Calculated properties

an O vacancy in amorphous InGaZnO4 of low density (5.24 g/cm³), 168-atom sample no. 1, Fermi level at the conduction band minimum, against ½O2 by DD-PBE0 (remark: a learned potential made the glass; not checked against measurements; corrected for the glass's own relaxation) => lowest formation energy plus long-range migration barrier (charge +2) 5.29 eV